Simulation summary

At the r2SCAN + a Boltzmann size-effect model level, CaCu2Ge2 (I4/mmm) (single-crystalline, (101) top surface, I ∥ [010], specularity parameter p = 0 at all surfaces) (remark: not checked against measurements; its bulk resistivity comes from a calculation that missed its lab check) shows a square-wire resistivity at 295 K (5 nm wide) of 43.4 μΩ cm, a square-wire resistivity at 295 K (10 nm wide) of 27.2 μΩ cm and a square-wire resistivity at 295 K (20 nm wide) of 19.1 μΩ cm.

At the r²SCAN level, S replacing W at the coincidence heterointerface of the tetragonal polymorph of WSi2, (110) face, and the Ti-terminated (111) face of TiN (solute coverage 1 atom per 0.71 nm², 4:9 coincidence cell, 0.2° rotation, TiN strained 1.2% and 0.4%) (remark: not checked against measurements; an idealized interface, with no sites tried inside the TiN; the solute relaxes over 1 Å off that site) shows a segregation energy from a substitutional site in bulk WSi2 (negative if bound) (most stable site) of -3.48 eV.

According to DD-RSH-CAM, Hf_Mo in 2H-MoSe2 (remark: spin-orbit coupling matters here, and is left out; less sure for a partly filled d or f shell; a lower state may be missing) has a transition level above valence band (0/-1) of 0.29 eV and a transition level below conduction band (0/-1) of 1.09 eV.

According to PBE0-D3(BJ)//ωB97X-D3(BJ), the gas-phase oxidative addition PtCl2(CO) + H2O → PtH(OH)Cl2(CO) (remark: the same calculation in ωB97M-V missed its lab check on activation energies) has an activation enthalpy at 298 K (from separated reactants, singlet path) of 82.2 kJ/mol.

According to LAK on r2SCAN geometries, an O atom (bonded to 3 Ga at 1.86 to 1.89 Å) in amorphous InGaZnO4 of low density (5.53 g/cm³) (defect-free, quenched sample 6) (remark: such values missed their lab check; a learned potential made the glass) has a quadrupole coupling C_Q of ¹⁷O of 5.11 MHz.

At the ωB97M-V/C-PCM//B3LYP-D4 with no outer waters level, the aqueous equilibrium [Sn(OH)4(H2O)2] + NH3 ⇌ [Sn(NH3)(OH)4(H2O)] + H2O (remark: not checked against measurements, and ωB97M-V/SMD's mean absolute error on binding constants is 8.1 log units) shows a log10 of the equilibrium constant at 25 °C of 4.8.

At the r2SCAN+rVV10 level, the reaction SiH2Cl* → SiHCl* + H* (decomposition of an adsorbed fragment; the group's H moves to a surface Ge atom that is three or more bonds from its site, and its Si atom bonds to a surface Ge atom that is three or more bonds from its site) at the two atoms of one dimer (Ge-SiH2Cl and Ge-Cl) on otherwise clean Si(001)-(2×1) with all first-layer atoms being Ge (slab model with a 2.36 nm² lateral cell) (remark: this method missed its lab check on barriers; a lower path may exist; a state with two lone dangling bonds may have a lower, spin-polarized form; other bonds change too) shows a reverse barrier of 0.95 eV.

At the RPBE at r2SCAN's lattice level, a P_Si-H_i pair in HfO4Si (I41/amd) (charge -2, C1 symmetry, local vibrational mode: the highest of 2, mainly a stretch of Si-H) (remark: the structure may be metastable in r2SCAN; rough, as the stretch pulls hard on its neighbours) shows a harmonic wavenumber of 2022 cm-1.